Calculated properties

an O vacancy with added N near the interface of nitrided SiO2 on the polar faces of 4H-SiC, 0.9 Å into the amorphous SiO2 from interface 1, the Si face, (0001), of 4H-SiC against nitrided SiO2; TASK (remark: one site in one model; one charge is only metastable; its rebonding leaves an atom further out short of a bond; the same calculation in HSE06 missed its lab check); Fermi level above the 4H-SiC VBM at which charge states +1 and 0 have equal formation energy -0.65 eV
C dangling bond (backed by three Si) with added OH near the interface of Al2O3 on 4H-SiC(0001), 4H-SiC(000-1) C-face/Al2O3, interface no. 2, 1.0 Å on the semiconductor side; r²SCAN (remark: one site in one model; a metastable level in HSE06; a lower structure may be missing; includes a wider rearrangement of the stack; involves a charge that breaks a bond of the interface's own; its depth differs with its charge; the same calculation in HSE06 missed its lab check); Fermi level above the 4H-SiC VBM at which charge states 0 and -1 have equal formation energy 1.27 eV